Formula, System, Functional, Remark, Result
amorphous SiO₂ film surface with an areal OH density of 4.1/nm², "reaction O-[C5H13O2Si]* + HfCp2Me2 → O-Hf(C5H5)2Me* + [C5H13O2Si]Me (HfCp2Me2 = bis(cyclopentadienyl)dimethylhafnium) at a full inhibitor layer of trimethoxy(propyl)silane (bound by Si(nPr)(OMe)3 + H* → SiC5H13O2* + CH4O; 2.8 per nm²), lateral cell area 1.45 nm², under 10 Pa of gas", transition-state theory on ωB97M-V//r2SCAN+rVV10, "not checked against measurements; from a constrained structure, not a true saddle; one patch of a glass that a learned potential made; the final products' energy is unknown; the slab has a lower form; with estimated vibrations", "lg(r_net / s⁻¹) per site, competing pathways excluded, T = 150 °C -30.6; lg(r_net / s⁻¹) per site, competing pathways excluded, T = 250 °C -25.1; lg(r_net / s⁻¹) per site, competing pathways excluded, T = 350 °C -21.4"
amorphous Al₂O₃ film surface with an areal OH density of 7.2/nm², "reaction MoOF4 → MoOF3* + F* at a full inhibitor layer of acetic acid (bound by AcOH + OH* → C2H3O2* + H2O; 5.4 per nm²), less one molecule per cell,, lateral cell area 1.11 nm², under 10 Pa of gas", transition-state theory on optB88-vdW//r2SCAN+rVV10, "not checked against measurements; one patch of a glass that a learned potential made; the product can fall back, so it assumes a further step that takes 1 s; the reference layer relaxed to a lower form; the slab has a lower form; with estimated vibrations", "lg(r_net / s⁻¹) per site, competing pathways excluded, T = 250 °C -14.2; lg(r_net / s⁻¹) per site, competing pathways excluded, T = 400 °C -14.2; lg(r_net / s⁻¹) per site, competing pathways excluded, T = 550 °C -14.2"
amorphous Si3N4 with 4.3 NH2 and 4.3 NH per nm², "reaction N-H* + MoO2Cl2 → N-MoO2Cl* + HCl at a full inhibitor layer of butylamine (bound by BuNH2 → C4H11N*; 1.7 per nm²), 1.16 nm² cell, gas at 10 Pa", transition-state theory on HSE06-D3(BJ)//r2SCAN+rVV10, not checked against measurements; an unconfirmed saddle; its edge-sharing tetrahedra may be unusually reactive; one patch of a glass that a learned potential made; the separated products may be too high; the slab has a lower form; with estimated vibrations, "lg(r_net / s⁻¹) per site, competing pathways excluded, T = 250 °C 1.1; lg(r_net / s⁻¹) per site, competing pathways excluded, T = 400 °C 3.8; lg(r_net / s⁻¹) per site, competing pathways excluded, T = 550 °C 4.0"
bare W(110) slab, "reaction [CHO2]* + HfCp(NMe2)3 → NMe2* + [CHO2]Hf(C5H5)(NMe2)2* (HfCp(NMe2)3 = (cyclopentadienyl)tris(dimethylamido)hafnium) at a full inhibitor layer of HCOOH (bound by HCOOH → CHO2* + ½ H2; 7.4 per nm²), less one molecule per cell,, lateral cell area 1.48 nm², under 10 Pa of gas", transition-state theory on optB88-vdW//r2SCAN+rVV10, not checked against measurements; an unconfirmed saddle; with estimated vibrations, "lg(r_net / s⁻¹) per site, competing pathways excluded, T = 150 °C -26.0; lg(r_net / s⁻¹) per site, competing pathways excluded, T = 250 °C -22.4; lg(r_net / s⁻¹) per site, competing pathways excluded, T = 350 °C -19.9"
bare Cu(111), "reaction Hf(NMe2)4 → C8H23HfN4* + H* (by C-H scission; Hf(NMe2)4 = tetrakis(dimethylamido)hafnium) at a full inhibitor layer of butyl(dimethylamino)dimethylsilane (bound by SiMe2(nBu)(NMe2) → SiC8H20N* + ½ H2; 1.3 per nm²), less one molecule per cell,, 1.48 nm² cell, gas at 10 Pa", transition-state theory on rev-vdW-DF2//r2SCAN+rVV10, not checked against measurements; assumes that the H is carried off; no path to this product was searched; with estimated vibrations, "lg(r_net / s⁻¹) per site, competing pathways excluded, T = 150 °C -3.5; lg(r_net / s⁻¹) per site, competing pathways excluded, T = 250 °C -3.9; lg(r_net / s⁻¹) per site, competing pathways excluded, T = 350 °C -4.1"
bare Ru(0001) slab, "reaction SiH(NMe2)3 → Si(NMe2)3* + H* (SiH(NMe2)3 = tris(dimethylamino)silane) at a full inhibitor layer of (dimethylamino)trimethylsilane (bound by SiMe3(NMe2) → SiC5H14N* + ½ H2; 1.9 per nm²), less one molecule per cell,, lateral cell area 1.57 nm², under 10 Pa of gas", transition-state theory on rev-vdW-DF2//r2SCAN+rVV10, not checked against measurements; assumes that the H is carried off; with estimated vibrations, "lg(r_net / s⁻¹) per site, competing pathways excluded, T = 150 °C 4.3; lg(r_net / s⁻¹) per site, competing pathways excluded, T = 250 °C 4.3; lg(r_net / s⁻¹) per site, competing pathways excluded, T = 350 °C 4.2"
clean TiN(100), "reaction MoO2Cl2 → MoO2Cl2* (between the inhibitors) at a full inhibitor layer of acetylacetone (enol) (bound by Hacac → C5H7O2* + ½ H2; 3.4 per nm²), less one molecule per cell,, lateral cell area 1.78 nm², under 10 Pa of gas", transition-state theory on optB88-vdW//r2SCAN+rVV10, "not checked against measurements; from a constrained structure, not a true saddle; the adsorbed precursor is ionized, so this holds only at about one per cell; the top may be a constrained point on the way into the layer; with estimated vibrations", "lg(r_net / s⁻¹) per site, competing pathways excluded, T = 250 °C 4.2; lg(r_net / s⁻¹) per site, competing pathways excluded, T = 400 °C 4.1; lg(r_net / s⁻¹) per site, competing pathways excluded, T = 550 °C 3.9"
amorphous HfO2 with 6.7 OH per nm², "reaction O-H* + InMe3 → O-InMe2* + CH4 (InMe3 = trimethylindium), 1.19 nm² cell, gas at 10 Pa", transition-state theory on rev-vdW-DF2//r2SCAN+rVV10, this method missed its lab check on sticking probabilities; one patch of a glass that a learned potential made, "lg(r_net / s⁻¹) per site, competing pathways excluded, T = 150 °C 4.3; lg(r_net / s⁻¹) per site, competing pathways excluded, T = 250 °C 3.8; lg(r_net / s⁻¹) per site, competing pathways excluded, T = 350 °C 3.0; lg(r_net / s⁻¹) per site, competing pathways excluded, T = 450 °C 2.4"
bare Mo(110) slab, "reaction [C8H17S]* + MoCl5 → Cl* + [C8H17S]MoCl4* at a full inhibitor layer of 1-octanethiol (bound by OctSH → C8H17S* + ½ H2; 5.9 per nm²), less one molecule per cell,, lateral cell area 1.54 nm², under 10 Pa of gas", transition-state theory on rev-vdW-DF2//r2SCAN+rVV10, "not checked against measurements; each molecule is taken to wait as the bound ion; from a constrained structure, not a true saddle; the adsorbed precursor is ionized, so this holds only at about one per cell; the rate leaves out the wait in a deeper state, so may be far too fast; the reference layer relaxed to a lower form; the top may be a constrained point on the way into the layer; with estimated vibrations", "lg(r_net / s⁻¹) per site, competing pathways excluded, T = 250 °C -2.0; lg(r_net / s⁻¹) per site, competing pathways excluded, T = 400 °C -1.8; lg(r_net / s⁻¹) per site, competing pathways excluded, T = 550 °C -1.6"